When the etch step (*O)SiF3 + HCl(g) + NH3(g) → *OH + NH3(g) + SiClF3(g) (HCl breaking the last Si-O back bond, with NH3 as the proton's relay; once the site has reacted with 2 HF) on single-silanol-terminated (101) surface of α-cristobalite SiO2 with a hydroxyl density of 4.9 nm⁻² (1.63 nm² supercell) is calculated with rev-vdW-DF2//r²SCAN+rVV10 (remark: not checked against measurements), the energy of reaction for infinitely separated reactants and products is 0.49 eV, the net energy change from separated reactants to separated products at the best site located is 0.30 eV and the ΔE_rxn from isolated reactants to adsorbed products (before desorption) is -0.59 eV.